Compound  Space group  Case  Functional  Volume per atom [Å³/atom]
(V$_{0.75}$Mn$_{0.25}$)$_2$O$_5$  No. 59  random solid solution  r2SCAN+rVV10  12